DFT results

Task: estimate the optB86b-vdW result for Mo(i)[0] in ordered W0.5Mo0.5S2 in P-3m1 (48-atom cell) (remark: doubtful: the moment doesn't fit the electron count, so bands are partly filled on this k-mesh).
Answer: calculated highest occupied to lowest unoccupied eigenvalue gap 0.000 eV

Q: What does AM05 give for C(N) (next to 3 Al and 3 Sc) in Al2N5Sc2Y in R-3m (5% C)?
A: The calculated highest occupied to lowest unoccupied eigenvalue gap is 0.000 eV.